| Formula | Space group | Functional | Result |
|---|---|---|---|
| Ca2Cs3Br4Cl3 | Immm | r2SCAN+rVV10 shifted to the HSE06 gap | n_∞ 1.68; electronic contribution to the dielectric constant 2.82; index of refraction n for 589 nm light 1.70; Δn(λ → ∞) 0.010; birefringence (λ = 589 nm) 0.011; V-number 40 |
| As2P | Cm | r2SCAN+rVV10 shifted to the HSE06 gap | n_∞ 3.54; electronic contribution to the dielectric constant 12.5; index of refraction n for 589 nm light 4.05; Δn(λ → ∞) 0.407; birefringence (λ = 589 nm) 0.511; optical absorption edge at 1 μm⁻¹ (direct transitions only) 1.09 eV |
| TaTlOBr2Cl2 | C2 | r2SCAN+rVV10 shifted to the HSE06 gap | n_∞ 2.20; electronic contribution to the dielectric constant 4.85; index of refraction n for 589 nm light 2.33; Δn(λ → ∞) 0.146; birefringence (λ = 589 nm) 0.208; V-number 11 |
| ScBa2F8 | C2/m | r2SCAN shifted to the HSE06 gap | n_∞ 1.63; electronic contribution to the dielectric constant 2.66; index of refraction n for 589 nm light 1.88; Δn(λ → ∞) 0.131; birefringence (λ = 589 nm) 0.092; optical absorption edge at 1 μm⁻¹ (direct transitions only) 2.14 eV |
| omeiite (OsAs2) | Pnnm | r2SCAN shifted to the HSE06 gap | n_∞ 3.97; electronic contribution to the dielectric constant 15.8; index of refraction n for 589 nm light 4.57; Δn(λ → ∞) 0.546; birefringence (λ = 589 nm) 0.496; optical absorption edge at 1 μm⁻¹ (direct transitions only) 1.60 eV |
| Tl2Rb3Cl3F2 | I4/mmm | r2SCAN+rVV10 shifted to the HSE06 gap | n_∞ 1.63; electronic contribution to the dielectric constant 2.64; index of refraction n for 589 nm light 1.66; Δn(λ → ∞) 0.005; birefringence (λ = 589 nm) 0.005; V-number 29 |
| ScBeKF6 | P21/m | r2SCAN shifted to the HSE06 gap | n_∞ 1.47; electronic contribution to the dielectric constant 2.17; index of refraction n for 589 nm light 1.48; Δn(λ → ∞) 0.022; birefringence (λ = 589 nm) 0.023; V-number 96 |
| BeAgRbBr4 | P21/m | r2SCAN+rVV10 shifted to the HSE06 gap | n_∞ 1.84; electronic contribution to the dielectric constant 3.37; index of refraction n for 589 nm light 1.87; Δn(λ → ∞) 0.037; birefringence (λ = 589 nm) 0.040; V-number 35 |
| C6H12N5NaO5 | P-1 | r2SCAN+rVV10 shifted to the HSE06 gap | n_∞ 1.73; electronic contribution to the dielectric constant 2.99; index of refraction n for 589 nm light 1.79; Δn(λ → ∞) 0.504; birefringence (λ = 589 nm) 0.617; V-number 14 |
| Ga2SrBr4 | C2/m | r2SCAN+rVV10 shifted to the HSE06 gap | n_∞ 2.21; electronic contribution to the dielectric constant 4.87; index of refraction n for 589 nm light 2.37; Δn(λ → ∞) 0.248; birefringence (λ = 589 nm) 0.396; V-number 8.5 |
| C19H17NaO19Zn3 | P1 | r2SCAN+rVV10 shifted to the HSE06 gap | n_∞ 1.72; electronic contribution to the dielectric constant 2.94; index of refraction n for 589 nm light 1.75; Δn(λ → ∞) 0.291; birefringence (λ = 589 nm) 0.325; V-number 26 |
| KTl4F5 | I4/m | r2SCAN shifted to the HSE06 gap | n_∞ 1.94; electronic contribution to the dielectric constant 3.75; index of refraction n for 589 nm light 2.01; Δn(λ → ∞) 0.017; birefringence (λ = 589 nm) 0.017; V-number 17 |
| LuK3Sb2O6 | P-3m1 | r2SCAN shifted to the HSE06 gap | n_∞ 1.87; electronic contribution to the dielectric constant 3.49; index of refraction n for 589 nm light 1.92; Δn(λ → ∞) 0.076; birefringence (λ = 589 nm) 0.096; V-number 21 |
| CeTlNa2I6 | R3 | r2SCAN+U shifted to the HSE06 gap | n_∞ 1.86; electronic contribution to the dielectric constant 3.47; index of refraction n for 589 nm light 1.91; Δn(λ → ∞) 0.004; birefringence (λ = 589 nm) 0.004; V-number 26 |
| Fr3LaNb2O8 | P-3m1 | r2SCAN shifted to the HSE06 gap | n_∞ 1.83; electronic contribution to the dielectric constant 3.37; index of refraction n for 589 nm light 1.87; Δn(λ → ∞) 0.024; birefringence (λ = 589 nm) 0.025; V-number 38 |
| CaH2At2 | C2/m | r2SCAN shifted to the HSE06 gap + SOC | n_∞ 1.95; electronic contribution to the dielectric constant 3.82; index of refraction n for 589 nm light 2.04; Δn(λ → ∞) 0.079; birefringence (λ = 589 nm) 0.103; V-number 14 |
| CeLiKBr5 | C2/c | r2SCAN+U shifted to the HSE06 gap | n_∞ 1.61; electronic contribution to the dielectric constant 2.61; index of refraction n for 589 nm light 1.63; Δn(λ → ∞) 0.021; birefringence (λ = 589 nm) 0.022; V-number 48 |
| BaZrS3 | P63/mmc | r2SCAN+rVV10 shifted to the HSE06 gap | n_∞ 2.96; electronic contribution to the dielectric constant 8.76; index of refraction n for 589 nm light 2.24; Δn(λ → ∞) 0.057; birefringence (λ = 589 nm) 0.706; optical absorption edge at 1 μm⁻¹ (direct transitions only) 0.68 eV |
| MnK2P2O7 | P21/c | r2SCAN+U shifted to the HSE06 gap | n_∞ 1.61; electronic contribution to the dielectric constant 2.59; index of refraction n for 589 nm light 1.62; Δn(λ → ∞) 0.024; birefringence (λ = 589 nm) 0.025; V-number 73 |
| GeB2O5 | P1 | r2SCAN+rVV10 shifted to the HSE06 gap | n_∞ 1.56; electronic contribution to the dielectric constant 2.43; index of refraction n for 589 nm light 1.57; Δn(λ → ∞) 0.105; birefringence (λ = 589 nm) 0.108; V-number 70 |
| BeCoI4 | I-4 | r2SCAN+U+rVV10 shifted to the HSE06 gap | n_∞ 2.06; electronic contribution to the dielectric constant 4.24; index of refraction n for 589 nm light 2.14; Δn(λ → ∞) 0.002; birefringence (λ = 589 nm) 0.007; V-number 15 |
| BiYO4 | I41/a | r2SCAN shifted to the HSE06 gap | n_∞ 2.24; electronic contribution to the dielectric constant 5.01; index of refraction n for 589 nm light 2.40; Δn(λ → ∞) 0.096; birefringence (λ = 589 nm) 0.106; optical absorption edge at 1 μm⁻¹ (direct transitions only) 2.54 eV |
| NaBiMgCl6 | P-31c | r2SCAN+rVV10 shifted to the HSE06 gap | n_∞ 1.88; electronic contribution to the dielectric constant 3.55; index of refraction n for 589 nm light 1.94; Δn(λ → ∞) 0.056; birefringence (λ = 589 nm) 0.062; V-number 24 |
| C20H26N4O6 | P-1 | r2SCAN+rVV10 shifted to the HSE06 gap | n_∞ 1.69; electronic contribution to the dielectric constant 2.84; index of refraction n for 589 nm light 1.72; Δn(λ → ∞) 0.217; birefringence (λ = 589 nm) 0.237; V-number 31 |
| Ra2AmS6 | P42/nmc | r2SCAN+rVV10 shifted to the HSE06 gap | n_∞ 2.93; electronic contribution to the dielectric constant 8.56; index of refraction n for 589 nm light 1.76; Δn(λ → ∞) 0.335; birefringence (λ = 589 nm) 0.848; optical absorption edge at 1 μm⁻¹ (direct transitions only) 1.00 eV |
| Nb3SbP6O24 | R3 | r2SCAN shifted to the HSE06 gap | n_∞ 1.85; electronic contribution to the dielectric constant 3.44; index of refraction n for 589 nm light 1.93; Δn(λ → ∞) 0.019; birefringence (λ = 589 nm) 0.023; V-number 11 |
| KNa2AuO2 | Pnnm | r2SCAN shifted to the HSE06 gap | n_∞ 1.86; electronic contribution to the dielectric constant 3.47; index of refraction n for 589 nm light 1.93; Δn(λ → ∞) 0.093; birefringence (λ = 589 nm) 0.105; V-number 18 |
| Y2Cs3I9 | P63/mmc | r2SCAN+rVV10 shifted to the HSE06 gap | n_∞ 1.95; electronic contribution to the dielectric constant 3.82; index of refraction n for 589 nm light 2.03; Δn(λ → ∞) 0.009; birefringence (λ = 589 nm) 0.010; V-number 17 |
| ZnBi2O4 | P42/mbc | r2SCAN shifted to the HSE06 gap | n_∞ 2.18; electronic contribution to the dielectric constant 4.75; index of refraction n for 589 nm light 2.26; Δn(λ → ∞) 0.018; birefringence (λ = 589 nm) 0.023; V-number 19 |
| ZnSb2O6 | P42/mnm | r2SCAN shifted to the HSE06 gap | n_∞ 1.97; electronic contribution to the dielectric constant 3.86; index of refraction n for 589 nm light 2.01; Δn(λ → ∞) 0.080; birefringence (λ = 589 nm) 0.075; V-number 29 |
| UPb2F8 | I4/mmm | r2SCAN+U shifted to the HSE06 gap | n_∞ 1.63; electronic contribution to the dielectric constant 2.67; index of refraction n for 589 nm light 1.65; Δn(λ → ∞) 0.009; birefringence (λ = 589 nm) 0.010; V-number 48 |
| BaTa2O6 | P4/mmm | r2SCAN shifted to the HSE06 gap | n_∞ 2.12; electronic contribution to the dielectric constant 4.48; index of refraction n for 589 nm light 2.18; Δn(λ → ∞) 0.019; birefringence (λ = 589 nm) 0.023; V-number 25 |